Simulation summary

In4NbHf7 (space group Cm) by MACE-MPA-0 (machine-learned potential) -> Voigt–Reuss–Hill shear modulus 45.39 GPa, VRH Young's modulus 120.0 GPa, highest Γ-point phonon frequency of the simulation cell 148.1 cm-1, Voigt-Reuss-Hill Poisson ratio ν_VRH 0.321, longitudinal sound velocity v_l (polycrystalline) 3.856 km s⁻¹, transverse sound velocity v_t of the polycrystalline aggregate 1.978 km s⁻¹